gaseous CuCl(CO), name: carbonylchlorocopper / ωB97X-D3(BJ) / Cu-Cl distance: 2.085 Å / Cu-C distance: 1.825 Å / C-Cu-Cl angle: 180 degrees